Crystal; System; Theory; Remark; Result
wurtzite AlN alloyed with Mg and Hf at 16.7% and 16.7% of the cation sites, respectively; -2% biaxially strained (0001) film, disorder represented by a single Al32Mg8Hf8N48 SQS, concerted polarization flip through the flat-layered hexagonal structure; r2SCAN+rVV10; -; "saddle-point volume per cation site 20.15 Å³; c/a ratio in the transition-state geometry 1.460; calculated E_gap (at the transition state) 1.32 eV"
AlN with dual cation substitution by B (8.33%) and Y (8.33%) in the layered-hexagonal (h-BN-type) phase, layers held planar; zero pressure, one Al40B4Y4N48 SQS; r2SCAN+rVV10; -; "cell volume normalised by the number of cation sites 20.31 Å³; c/a lattice parameter ratio 1.299"
Pca2₁ HfO2 with Al on 12.5% and Mo on 6.25% of the cation sites; zero pressure, single Hf26Al4Mo2O64 SQS realization, lowest switching path found with all atoms free to move independently, 32 f.u.; r2SCAN+rVV10; the saddle is unconfirmed; "saddle-point volume per cation site 33.05 Å³; calculated E_gap (at the transition state) 2.08 eV"
polar Pca2₁ ZrO2 containing La on 6.25% of cation sites together with compensating O-site vacancies on 1.56% of O sites; epitaxially strained to the (001) plane of the polar phase at +1% biaxial strain, in its own lowest-energy orientation, single Zr30La2O63 SQS; r2SCAN+rVV10; -; "cell volume normalised by the number of cation sites 34.83 Å³; (σxx + σyy)/2 with z along the plane normal, tensile positive 1.9 GPa"
wurtzite ZnO alloyed with Li and Y at 4.17% and 4.17% of the cation sites, respectively; zero stress, single Zn44Li2Y2O48 SQS, homogeneous polarization switching via the nonpolar h-BN-like phase; r2SCAN+rVV10; -; "saddle-point volume per cation site 22.78 Å³; c/a ratio in the transition-state geometry 1.304; calculated E_gap (at the transition state) 1.44 eV"
polar orthorhombic (Pca21) ZrO2 with Gd on 12.5% of the cation sites and F on 6.25% of the anion sites; stress-free, one quasi-random Zr28Gd4O60F4 cell, lowest unconstrained path found for polarization reversal in 32 formula units; r2SCAN+rVV10; 4f levels left out; "saddle-point volume per cation site 34.98 Å³; calculated E_gap (at the transition state) 4.46 eV"
yttrium-doped wurtzite AlN (8.33% of cation sites); -1% biaxially strained (0001) film, disorder represented by a single Al44Y4N48 SQS, concerted polarization flip through the flat-layered hexagonal structure; r2SCAN+rVV10; -; "saddle-point volume per cation site 19.51 Å³; c/a ratio in the transition-state geometry 1.463; calculated E_gap (at the transition state) 3.15 eV"
wurtzite AlN alloyed with Be and Zr at 8.33% and 8.33% of the cation sites, respectively; zero pressure, single Al40Be4Zr4N48 SQS realization, lowest switching path found with all atoms free to move independently, 48 f.u.; r2SCAN+rVV10; -; "saddle-point volume per cation site 21.41 Å³; c/a ratio in the transition-state geometry 1.579; calculated E_gap (at the transition state) 2.75 eV"